Computed values

r2SCAN gives Ga4PdY [No. 63] a nearest-neighbour Pd–Ga distance of 2.45 Å, a d_NN(Ga–Ga) of 2.64 Å and a nearest-neighbour Y–Ga distance of 2.84 Å.